{"compound": "alpha-Al2O3", "space_group": "R-3c", "system": "yttrium–oxygen defect pair (Y_Al–O_i), charge +1, spin 1/2, about C1 symmetry, nucleus: O with 4 Al at 1.86 to 2.03 Å, 2.33 Å from the atom with the most spin", "method": "HSE", "isotropic part of the ¹⁷O hyperfine tensor [MHz]": -22.0, "uniaxial hyperfine constant b of the oxygen-17 nucleus (A∥ = a + 2b) [MHz]": -17.7, "e²qQ/h for ¹⁷O [MHz]": 1.74, "quadrupole asymmetry parameter": 0.47, "∫(ρ↑ − ρ↓) dV over the atom's Voronoi cell [electrons]": 0.100, "local s-channel spin population (PAW-sphere projection) [electrons]": 0.003}